Computed values

r2SCAN predicts that WCr2Al (Imm2) has a volume per atom of 13.8 Å^3/atom.
r2SCAN predicts that Ba3Mg2In7 (R-3m, No. 166) has an optical absorption per unit volume of a small spherical particle in water between 400 and 700 nm of 16 μm²/μm³ and an optical absorption per unit volume of a small spherical particle in water between 700 and 1350 nm of 4.1 μm²/μm³.